Calculated properties

* Ba1 Hf2 Se12 Sr1, sheet: PBE (remark: doubtful) work function 6.03 eV